Simulation summary

r²SCAN+rVV10 predicts that the reaction BH3(g) + Cl* → BH2* + HCl(g) (exchange with a surface group; the two bonds swap partners) at a surface Ge atom on Cl-covered Ge(110) (1.36 nm² cell) (remark: not checked against measurements; includes the strain of a crowded layer) has a precursor-state adsorption energy before reaction (negative = bound) of -0.24 eV and an energy of the separated products relative to the separated reactants of -0.19 eV.
HSE06-D3(BJ)//r²SCAN+rVV10 predicts that the reaction O-WCl4* + BH3 → O-WHCl3* + BH2Cl (ligand swap with a co-reactant; following O-H* + WCl5 → O-WCl4* + HCl; the grafted W is bonded to one O and one OH of the surface) on α-cristobalite SiO₂(101) with single silanols (one OH per surface Si) at 4.9 per nm² (1.63 nm² cell) (remark: not checked against measurements) has a precursor-state adsorption energy before reaction (negative = bound) of -1.11 eV, an energy of the separated products relative to the separated reactants of -0.07 eV, a reaction energy for the lowest-energy site found, between separated reactants and separated products of 0.00 eV, a product-complex energy relative to the separated reactants (products adsorbed, not yet desorbed) of -0.94 eV and an energy required to desorb the gaseous product of 0.88 eV.
HSE06-D3(BJ)//r²SCAN+rVV10 predicts that the etch step (*Si)2(*SiF)GeF + HF(g) → (*Si)2GeF2 + *SiHF (HF breaking the Ge-Si dimer bond; Ge in place of the reacting Si atom) on Si(100)(2×1)-F, one F atop each dimer atom (1.18 nm² cell) (remark: not checked against measurements) has an adsorption energy of the unreacted molecule (negative = exothermic) of -0.46 eV.
HSE06-D3(BJ)//r²SCAN+rVV10 gives the etch step (*N)SiF3 + H(g) → *N• + SiHF3(g) (H• breaking the last Si-N back bond, from the Si side; once the site has reacted with 2 HF) on (0001) surface of β-Si₃N₄ terminated by NH₂ (6.0 nm⁻²) and NH (6.0 nm⁻²) (1.50 nm² cell) (remark: not checked against measurements) an adsorption energy of the pre-reaction complex (negative if exothermic) of -0.01 eV, a ΔE_rxn with reactants and products at infinite separation of 0.87 eV, an adsorbed product complex energy with respect to the isolated reactants of 0.55 eV and an E_des of the gaseous product of 0.33 eV.